G0W0@r2SCAN run on TiV3 intermetallic [P4/nmm] finished: G0W0 electron lifetime at 2 eV = 4.9 fs, electron inelastic mean free path λ at 2 eV in the G0W0 approximation = 0.8 nm, electron inelastic mean free path λ at 5 eV in the G0W0 approximation = 0.6 nm, G0W0 hole lifetime at 2 eV = 3.1 fs, G0W0 hole inelastic mean free path at 2 eV = 0.6 nm
G0W0@r2SCAN run on CsCl-type LiMg finished: G0W0 electron lifetime at 2 eV = 6.2 fs, electron inelastic mean free path λ at 2 eV in the G0W0 approximation = 5.4 nm, electron inelastic mean free path λ at 5 eV in the G0W0 approximation = 1.7 nm, G0W0 hole lifetime at 2 eV = 3.2 fs, G0W0 hole inelastic mean free path at 2 eV = 2.7 nm
G0W0@r2SCAN run on Ca2Ni2In [C2/c] finished: G0W0 electron lifetime at 2 eV = 5.7 fs, electron inelastic mean free path λ at 2 eV in the G0W0 approximation = 1.6 nm, electron inelastic mean free path λ at 5 eV in the G0W0 approximation = 0.4 nm, G0W0 hole lifetime at 2 eV = 3.1 fs, G0W0 hole inelastic mean free path at 2 eV = 0.3 nm
G0W0@r2SCAN run on CoAl4 intermetallic [Cmmm] finished: G0W0 electron lifetime at 2 eV = 11.4 fs, electron inelastic mean free path λ at 2 eV in the G0W0 approximation = 10.0 nm, electron inelastic mean free path λ at 5 eV in the G0W0 approximation = 2.7 nm, G0W0 hole lifetime at 2 eV = 8.5 fs, G0W0 hole inelastic mean free path at 2 eV = 2.0 nm